O6 Si3 Sn1 in R-3
functional: MACE-MPA-0 (machine-learned potential)
remark: doubtful: it includes the strain energy of another functional's geometry
heat of formation: -1.73 eV atom⁻¹

Cu2CdGeS4 in Ama2
functional: optB88-vdW
calculated electronic band gap: 0.00 eV
measured: Cu2CdGeS4 (orthorhombic, Pmn21): band gap 2.05 eV